First-principles data

gas-phase proton-transfer reaction IrH(CO)4 + HCl → IrCl(CO)4 + H2 / ωB97M-V//ωB97X-D3(BJ) (remark: this method missed its lab check on transition metals' reaction enthalpies) / Δ_rH(298 K) 16.9 kJ/mol / reaction free energy ΔG at 100 °C and 1 bar 25.5 kJ/mol / reaction free energy ΔG at 200 °C and 1 bar 27.7 kJ/mol / reaction free energy ΔG at 300 °C and 1 bar 29.8 kJ/mol / reaction free energy ΔG at 400 °C and 1 bar 31.7 kJ/mol
bare Si(100), with buckled dimers (p(2×2)), band of the rock of CH3 bonded to C (mixed with the C-C stretch of CH3 bonded to C; rock of CH3 bonded to N; the 2nd highest in wavenumber of 4 such; 5 modes per cell) at the reacting site after the step Hf(NEtMe)4 → Hf(NEtMe)3* + NEtMe*, 1.2 nm² cell / GGA-PBEsol (remark: the product may have lower forms) / intensity-weighted mean harmonic frequency 1056 cm-1
lithium interstitial in amorphous Si4O5N2, charge state 0, averaged over cells / PBEsol on r2SCAN geometries (remark: not checked against measurements; a learned potential made the glass; charge or spin leaves the guest in some cells) / overall barrier to travel 10 Å from the most stable position 1.21 eV
a bilayer of MoSSe (S-Mo-Se from the bottom) on MoSe2 in AbA BaB stacking, sites lettered from the bottom, anions in capitals, strained to a common lattice / r2SCAN+rVV10 (remark: not checked against measurements) / E_VBM(Γ) − E_vac (top side) -4.834 eV / proportion of the valence-band-edge state localised in layer 1 from the bottom 58 % / proportion of the valence-band-edge state localised in layer 2 from the bottom 42 % / E_C(K) − E_vac,top -3.991 eV / fraction of the CBM state localized on layer 1 from the bottom 0.00 % / fraction of the CBM state localized on layer 2 from the bottom 100 %
CoSi in P213, No. 198, free-standing [111] nanowire (d = 0.75 nm), wire stoichiometry Co16Si16, 32 atoms in the 1D unit cell / r²SCAN (remark: partly reconstructed from the ideal cut; a lower magnetic state may have been missed; magnetic here, unlike the bulk, perhaps spuriously) / broadened density of states at the Fermi level (E_F in the band gap) 0.103 states/(eV atom)
Nb vacancy on Al-terminated D022 Al3Nb(110), bulk-truncated surface, most stable termination / RPBE + transition-state theory with r2SCAN vibrations (remark: the same calculation in r2SCAN missed its lab check on pure metals' adatoms; a lower path may exist; an unusually large prefactor, for which the harmonic approximation is untested) / log10[D_d (cm²/s)] across [-110] at T = 300 °C -35.9 / log₁₀ δD (surface mass transport, cm³/s, 100 °C, across [-110], stoichiometric) -89.5 / log₁₀ δD (surface mass transport, cm³/s, 300 °C, across [-110], stoichiometric) -59.9 / log₁₀ δD (surface mass transport, cm³/s, 400 °C, across [-110], stoichiometric) -51.7
the reaction NbCl5(g) + 11/2 SiHCl3(g) + H2(g) → NbSi2(s) + 7/2 SiCl4(g) + 15/2 HCl(g) / ωB97M(2) with measured sublimation enthalpies and rev-vdW-DF2's formation energy of the solid (remark: the same calculation in ωB97M-V missed its lab check) / enthalpy of reaction at 298 K 2.69 eV
gas-phase reaction Mg(OEt)2 + NH3 → Mg(NH2)(OEt) + EtOH / CCSD(T)//PBE0-D3(BJ) (remark: not checked against measurements; the saddle lies below the separated products; the reactants first form a complex; the barrier from the reactants' complex may be much higher) / ΔH^‡ at 298 K for one step, referenced to isolated reactants -34.1 kJ/mol
hcp-Re symmetric tilt GB, GB plane (11-24), tilt axis [1-100] / RPBE (remark: the same calculation in r2SCAN missed its lab check) / grain boundary energy per unit area 1.580 J m⁻²
gas-phase dissociation BH3(py) → BH3 + pyridine, py: pyridine / B2GP-PLYP-D3(BJ)//ωB97X-D3(BJ) (remark: not checked against measurements) / dissociation energy at 0 K 1.31 eV
amorphous form of GaF3, reaction Ga(acac)2* + F* → Ga vacancy + GaF(acac)2(g) at a top Ga atom (originally bonded to 5 F), 1.39 nm^2 surface supercell / rev-vdW-DF2//r2SCAN+rVV10 (remark: not checked against measurements; a state may be metastable; one site of one small amorphous model) / desorption energy (E_des) of the etch product 2.55 eV
gaseous GaF3(C2H4), name: (ethylene)trifluorogallium / ωB97X-D3(BJ) / ZPE 1.634 eV
Ru in P63/mmc, No. 194, interstitial B atom / RPBE (remark: not checked against measurements) / defect formation energy relative to the lowest-energy B site 0.00 eV
β-Si3N4(0001) with 6.0 NH2 and 6.0 NH per nm², band of the antisymmetric N-H stretch of NH2 bonded to Mo (mixed with the antisymmetric N-H stretch of NH2 bonded to Si; one mode per cell) at the reacting site after the step N-MoF5* + NH3 → N-MoF4(NH2)* + HF (earlier: MoF6 binds at N-H and loses F as HF; one surface proton had also moved), 1.5 nm² cell / GGA-PBEsol (remark: not checked against measurements; the product may have lower forms) / IR band intensity per simulation cell (electric field along the surface normal) 11 km/mol
α-cristobalite SiO2(101) slab bearing 4.9 single silanols (≡Si-OH) per square nanometer of surface, band of the bend of OH bonded to Si (mixed with the motion of the slab's own bonds; Si-O stretch of OH bonded to Si; the higher in wavenumber of 2 such; 3 modes per cell) at the reacting site before the step O-H* + HfBr4 → O-HfBr3* + HBr, supercell cross-section 1.6 nm² / r2SCAN+rVV10 / contrib. of named motion to band 58 %
isolated neutral Cr–Pt atom pair, lowest-energy state found, zero impact parameter, as a function of c.m. collision energy / scalar-relativistic Hartree-Fock (remark: not checked against measurements) / minimum approach distance at an energy of 300 eV 0.860 angstrom / minimum approach distance at an energy of 1000 eV 0.644 angstrom / minimum approach distance at an energy of 3000 eV 0.4635 angstrom